Calculated properties

| Crystal | Symmetry | Case | Functional | Remark | Li 1s core-level shift with respect to Li_Hf in the -3 charge state [eV] | Li 1s initial-state CLS vs. Li_Hf (q = -3) [eV] | Final-state screening term in ΔEB(Li 1s) relative to Li_Hf(q = -3) [eV] |
|---|---|---|---|---|---|---|---|
| monoclinic hafnium oxide | P2_1/c, #14 | defect pair of Sc at the Hf position and Li at an interstitial site, charge 0, atom: Li with 5 O at 1.85 to 2.09 Å, 1 Sc at 2.36 Å and 1 Hf at 2.63 Å, part of the defect | r²SCAN ΔSCF | such values missed their lab check, which had only other elements | 0.94 | 1.61 | -0.67 |